{"formula": "non-crystalline In–Ga–Zn oxide with [In]:[Ga]:[Zn] = 1:2:1", "case": "Zn atom (bonded to 4 O at 1.84 to 2.14 Å), defect-free, quenched sample 6", "xc": "HSE06 on r²SCAN geometries", "remark": "such values missed their lab check; a learned potential made the glass", "⁶⁷Zn quadrupole coupling C_Q (eQV_zz/h) [MHz]": -34.3}